When In₂MgLi (P4/mmm) is calculated with r2SCAN meta-GGA, the light transmittance τv of a layer of thickness 10 nm under daylight illumination is 27 % and the reflectance contrast between polarisations at 250 nm is 5 points.